Computed values

r2SCAN meta-GGA predicts that NpMn2Si2 in P4/mmm has a magnetic moment of 1.01 μB per atom.
mBEEF predicts that NbTa2Fe3 in P4/mmm, tetragonal has a magnetic moment of 0.52 μB per atom.
rev-vdW-DF2 gives Fe2Ag3Ge in P63/mmc a magnetic moment of 0.96 μB per atom.
DFT (PBEsol) predicts that Co2BiCu2In in P3m1, trigonal has a magnetic moment of 0.12 μB per atom.
DFT (PBEsol) predicts that Ti5MoFe6 in Immm, orthorhombic has a magnetic moment of 0.12 μB per atom.
DFT (PBEsol) predicts that MnPd3Ag4 in Immm, orthorhombic (AFM, alternating (001) planes) has a magnetic moment of 0.00 μB per atom.
WC predicts that Y2Co3RuGe4 in P-4m2, tetragonal (remark: doubtful) has a magnetic moment of 0.08 μB per atom.
r2SCAN meta-GGA predicts that Mg2RuFeO6 in R3 (R3 order with 100% unlike pairs) (remark: doubtful: the run may have ended in a false, metastable or unconverged electronic or spin state) has a magnetic moment of 0.40 μB per atom.
HSE06 hybrid DFT gives manganese ditelluride in Cmce, orthorhombic ((001) plane strained biaxially by -0.8%) a magnetic moment of 1.05 μB per atom.
WC gives TiV2NbO8 in P2/m, monoclinic (under an applied pressure of 7.5 GPa) a magnetic moment of 0.25 μB per atom.
DFT-LDA gives V4O9 in Pnma, orthorhombic (uniaxially strained by +0.5% along [010]) a magnetic moment of 0.13 μB per atom.
r2SCAN meta-GGA gives SrMnAs2 in I4/mmm (at 1.5 GPa) a magnetic moment of 0.00 μB per atom.
HSE06 hybrid DFT gives MgV2O4 in I41/amd, tetragonal (under an applied pressure of 10 GPa) a magnetic moment of 0.00 μB per atom.
DFT-LDA gives Co2NiPd in P4/nmm, tetragonal a magnetic moment of 1.06 μB per atom.
optPBE-vdW predicts that Mn2Fe5Pd in Imm2, orthorhombic (remark: not the ground state) has a magnetic moment of 0.43 μB per atom.
optB88-vdW predicts that Cr2Ru3Sn in P4/mmm, tetragonal has a magnetic moment of 0.55 μB per atom.
SCAN+rVV10 predicts that Co3Pd2Fe3 in P3m1, trigonal (at the lattice parameters of Co3Pd2Ge3) has a magnetic moment of 1.94 μB per atom.
OFR2 gives L12 Ni3In a magnetic moment of 0.19 μB per atom.
HSE12s predicts that Mn2Ir3Ge in P63/mmc (remark: not the ground state) has a magnetic moment of 1.40 μB per atom.
N12 gives Ca2AlCrF10 in P-1 (at 3 GPa) a magnetic moment of 0.21 μB per atom.
r2SCAN meta-GGA predicts that Mg2Ti3GaO8 in R-3m, rhombohedral has a magnetic moment of 0.21 μB per atom.
N12 gives TiCoIrAl in P4222, tetragonal a magnetic moment of 0.24 μB per atom.
DFT-LDA predicts that Ruddlesden–Popper potassium tetrafluoronickelate (remark: not the ground state) has a magnetic moment of 0.28 μB per atom.
r2SCAN meta-GGA gives HfW2VO8 in C222 (on the lattice of HfTi2VO8) a magnetic moment of 0.11 μB per atom.
DFT-LDA predicts that CrNiF6 in R-3, rhombohedral ((0001) plane strained biaxially by -3%) has a magnetic moment of 0.00 μB per atom.
r2SCAN meta-GGA predicts that V2Co4PtGeSi4 in I4mm, tetragonal (under an applied pressure of 5 GPa) has a magnetic moment of 0.26 μB per atom.
SCAN predicts that Y3TiN in Pm-3m, cubic (remark: doubtful) has a magnetic moment of 0.78 μB per atom.
r²SCAN+rVV10 gives Cr2Te2BrI in Pmm2, orthorhombic (AFM, alternating (010) planes) a magnetic moment of 0.01 μB per atom.
r²SCAN+SOC gives SrVFeP2 in I-4m2 (remark: doubtful) a magnetic moment of 0.63 μB per atom.
LDA (VWN) gives Mn2FePtPd2 in P4mm (remark: not the ground state) a magnetic moment of 2.00 μB per atom.
DFT (PBEsol) gives Co5Ni4 in I4/mmm, tetragonal (applied [001]–[110] shear of +1.5%) a magnetic moment of 1.17 μB per atom.
r2SCAN meta-GGA predicts that Co3PtNi2 in P3m1, trigonal has a magnetic moment of 1.20 μB per atom.